First-principles data

r²SCAN+U+rVV10 gives CoCs$_2$I$_4$ (#62) a m$_h$* (∥ b) of 7.7 m_0, a hole mass parallel to the c-axis of 10 m_0 and a hole effective mass along the a axis of 31 m_0. r²SCAN predicts that Sc2RhSi3 (Cm) has a hyperbolic spectral bandwidth Δ(ħω) of 0.00 eV and an average interband contribution to Im(ε) in the 800–2500 nm range of 46. r²SCAN+rVV10 gives IrPCl2 (P3m1) an elastic constant C$_{11}$ of 138 GPa, an elastic constant C$_{12}$ of 46.2 GPa, an elastic constant C$_{13}$ of 15.2 GPa, an elastic constant C$_{33}$ of 45.9 GPa, an elastic constant C$_{44}$ of 7.4 GPa and an elastic constant C$_{14}$ of -3.5 GPa. r²SCAN+rVV10 predicts that Br$_3$RbYb (#62) has a Rb 4p orbital occupancy per atom of 6.0, a Rb 4p-band center vs. VBM (occupied states) of -13.09 eV, an Yb 5d orbital occupancy per atom of 1.0, an Yb 5d-band center vs. VBM (occupied states) of -5.59 eV, an Yb 4f orbital occupancy per atom of 14 and an Yb 4f-band center vs. VBM (occupied states) of -0.07 eV. r²SCAN+U predicts that CdO$_3$V (#62) has a B/G ratio of 2.76, a v$_l$ of 5.18 km/s, a speed of sound (transverse waves) of 2.56 km/s, a v$_m$ of 2.87 km/s, a Debye temperature θ$_D$ of 360 K and a minimum lattice thermal conductivity of 1.0 W/mK. r²SCAN+rVV10 predicts that GeI$_8$Mg$_3$ (#166) has an enthalpy of formation of -0.99 eV per atom. r²SCAN predicts that V4Ga3 (I4/mmm) has a V 3d orbital occupancy per atom of 3.9, an occupied V 3d band centre relative to E$_F$ of -1.23 eV, a Ga 4s orbital occupancy per atom of 1.1, an occupied Ga 4s band centre relative to E$_F$ of -6.42 eV, a Ga 4p orbital occupancy per atom of 2.3 and an occupied Ga 4p band centre relative to E$_F$ of -3.13 eV. r²SCAN gives As$_4$Ca$_2$Ni$_3$Ru (#115) an average Bader charge of Ca of 1.41 e, an average Bader charge of Ni of -0.13 e, an average Bader charge of Ru of -0.29 e and an average Bader charge of As of -0.54 e. r²SCAN predicts that La$_2$O$_5$Sc$_2$ (#74) has a volume per atom of 14.6 Å3/atom. r²SCAN gives HKO$_4$RaSi (#4) an electron effective mass in a direction tilted 14 degrees from the a axis of 0.43 m_0 and an effective electron mass m*$_e$ (⊥ to that direction) of 0.44 m_0. r²SCAN gives NbPt$_6$Sc (#123) a ρλ along the worst axis of 68.2 ×10⁻¹⁶ Ω m². r²SCAN predicts that Al$_3$Mg$_2$Ru (#194) has an enthalpy of formation of -0.32 eV per atom.